| Compound | Symmetry | Case | Theory | Remark | Result |
|---|---|---|---|---|---|
| CoNb₂ | - | (101)-oriented slab, about 10 Å thick | DFT (LDA) | - | calculated electronic band gap 0.00 eV |
| Zn₃AuBa₂ | #69 | point defect Cu_{Au}, 1 in 4 | DFT-r2SCAN | - | N(E) within ~0.4 eV of E_F 0.710 states/eV per atom |
| CaCuBN | P4/nmm | Na substituting for Ca, 1 in 8 | DFT-r2SCAN | - | lattice parameter a 3.513 Å; length of lattice vector c 7.908 Å; average bond length at the dopant site (5 nearest neighbors) 2.509 Å; relative change in volume per atom 0.045 % |
| TiNb | I4/mmm | (110) surface, 11.4 Å film | DFT-r2SCAN | - | work function φ 3.41 eV |
| Sc₃O(112̄0) | #182 | 11.1 Å film | HSE12s | - | calculated electronic band gap 0.00 eV |
| Cu2HgSnTe4 | I-42m | V substituting for Cu, 1 in 8 | DFT-HSE06 | doubtful: it includes the strain energy of another functional's geometry | ΔE_sub 0.21 eV |
| Bi₃Sb₃S₂Te₇ | #1 | - | PET-OMat-S+D3(BJ) (machine-learned potential) | doubtful | V/N 31.1 Å³/atom |
| RaLi₂GeTe₂Se₂ | #42 | - | DFT-r2SCAN | - | formation enthalpy -1.15 eV atom⁻¹ |
| Pb₆Se₃STe₂ | #5 | - | DFT-r2SCAN | doubtful | average electron effective mass 0.16 m₀ |
| As₅Te₇I | #1 | point defect Si_{As} (site 1 of 5), 1 in 10 | rev-vdW-DF2 | - | ΔE_sub 0.46 eV |
| SbN₂F₅ | #71 | point defect As_{N}, 1 in 8 | LC-ωPBE | - | calculated largest spacing between adjacent energy levels near the Fermi level 9.027 eV; calculated HOMO-LUMO gap 9.027 eV |
| Ga₂PdPtCa | #119 | point defect Al_{Ga}, 1 in 10 | DFT-r2SCAN | - | N(E) within ~0.4 eV of E_F 0.470 states/eV per atom |